Calculated properties

When unstrained MnCo2Si (Heusler, Fm-3m) is measured, the ordered moment is 3.57 μB (for Mn). PBEsol+SOC gives Heusler MnCo2Si [Fm-3m] (-2.4% biaxial strain in the (001) plane) a DOS within ~0.2 eV of E_F of 0.362 states/eV per atom, a max. atomic spin moment m_s of 2.909 μB and a maximum absolute m_orb over all atomic sites of 0.026 μB.